DFT results

| Formula | System | Theory | Remark | C_Q (e²qQ/h) of ⁷¹Ga [MHz] |
|---|---|---|---|---|
| amorphous InGaZnO4 of low density (5.53 g/cm³) | Ga atom (bonded to 5 O; to 6 O without the defect; 2.73 Å from the defect) at interstitial H (charge +1; as a hydroxyl; nearest metals Zn at 2.5 Å, Ga at 2.7 Å, In at 2.8 Å, Zn at 2.9 Å and Zn at 3.0 Å) | LAK on r2SCAN geometries | such values missed their lab check; a learned potential made the glass | -34.1 |